{"formula": "YGeTaO6", "sg": "P312", "xc": "N12", "optical constant k at λ = 193 nm": 0.660}
{"formula": "CH4", "sg": "I-43m", "xc": "HSE06+BSE", "optical constant k at λ = 193 nm": 0.000}
{"formula": "AuAl3In2Se8", "sg": "P-4", "xc": "GGA-PBEsol", "optical constant k at λ = 193 nm": 2.240}
{"formula": "Fr2KGaCl6", "sg": "Fm-3m", "xc": "AK13", "optical constant k at λ = 193 nm": 0.000, "directionally averaged long-wavelength refractive index": 1.549, "birefringence (n_e − n_o)": 0.000}
{"formula": "CuSiAsS", "sg": "R3m", "xc": "GGA-PBEsol", "optical constant k at λ = 193 nm": 2.271}
{"formula": "Ba2GeO4", "sg": "I4/mmm", "xc": "GGA-PBEsol", "remark": "doubtful: two programs disagree under PBEsol", "optical constant k at λ = 193 nm": 1.072}
{"formula": "HSbSe2", "sg": "C2/m", "xc": "rev-vdW-DF2", "optical constant k at λ = 193 nm": 1.425}
{"formula": "Au", "case": "-1.5% (111) biaxial strain", "xc": "GGA-PBEsol", "optical constant k at λ = 193 nm": 1.365}
{"formula": "InAl4As4Sb", "sg": "I-4m2", "case": "at 8 GPa", "xc": "DSH", "remark": "doubtful", "optical constant k at λ = 193 nm": 2.940}
{"formula": "YLuLa2O6", "sg": "P-3m1", "xc": "GGA-PBEsol", "optical constant k at λ = 193 nm": 1.299}
{"formula": "Sr3ZnO4", "sg": "Amm2", "xc": "GGA-PBEsol", "optical constant k at λ = 193 nm": 1.099}
{"formula": "pyrochlore Lu2Pt2O7", "xc": "r²SCAN", "remark": "doubtful: two programs disagree under PBEsol", "optical constant k at λ = 193 nm": 1.242}
{"formula": "PtGe", "sg": "P6_3/mmc", "case": "in the unit cell of NiGe", "xc": "r²SCAN", "optical constant k at λ = 193 nm": 1.799}
{"formula": "Ga4Al4P5As3", "sg": "Pmm2", "case": "at 8 GPa", "xc": "PBE0", "remark": "doubtful", "optical constant k at λ = 193 nm": 3.452}
{"formula": "FeAu3F7", "sg": "Cmmm", "xc": "r²SCAN", "remark": "doubtful: two programs disagree under PBEsol", "optical constant k at λ = 193 nm": 0.685}
{"formula": "Pb3ZnSTe3", "sg": "R3m", "xc": "EV93", "optical constant k at λ = 193 nm": 1.802, "directionally averaged long-wavelength refractive index": 2.772}